InVP2Cl2 (space group Pm, #6) (-1% equibiaxial strain in (100)) was studied in rev-vdW-DF2, where its a-axis length equals 4.564 Å, its lattice constant b equals 3.372 Å, its unit-cell edge length c equals 8.135 Å, its ρ_calc equals 3.965 g/cm3, its average nearest-neighbor distance equals 2.429 Å and its shortest Cl nearest-neighbour distance equals 2.340 Å. Within PBE0@PBE, a 2D sheet of ordered Ge0.5Sn0.5Se2 (biaxially strained in plane by +3.2%) is found to have a computed band gap of 1.62 eV. Within hybrid DFT (HSE06), RuFeCS (space group Pmn21) is found to have a magnetic moment per atom of 0.59 Bohr magnetons per atom. Within DFT (r2SCAN), Ga5AlN6 (space group Cm, #8) (+4.5% equibiaxial strain in (100)) is found to have a hole conductivity effective mass (directional harmonic mean) of 0.425 mₑ. ZrWMo2S8 (space group Pmm2) (-2% uniaxial strain along [100]) was studied in optB88-vdW, where its computed band gap equals 0.00 eV. Al3BN4 (space group P-43m, #215) was studied in DFT (PBE), where its lowest zone-center optical phonon frequency (negative if imaginary) equals 333.9 cm-1 and its mean electronic dielectric constant ε∞ equals 4.855. Within PBEsol+D3(BJ), trigonal Te (space group P3121) (-1% biaxial strain in the (0001) plane) is found to have a lowest zone-center optical phonon frequency (negative if imaginary) of 75.36 cm-1. Within HSE06@PBE, InAlPAs (space group R3m) (+2% biaxial strain in the (0001) plane) is found to have a computed band gap of 1.46 eV.